First-principles data

| formula | system | theory | remark | phonon frequency at 50% cumulative lattice thermal conductivity [THz] | phonon mean free path (MFP) at which cumulative κ reaches 50% of the total [nm] |
|---|---|---|---|---|---|
| beta-carborundum | iron in an interstitial position, charge +2, no free-carrier scattering, 1e20 defects/cm³, 300 K, relaxation-time approximation | r2SCAN + T-matrix and Boltzmann transport | this method missed its lab check on dopants that give free carriers; the defect's scattering is probably a little low; may not be converged in the phonon mesh | 2.9 | 930 |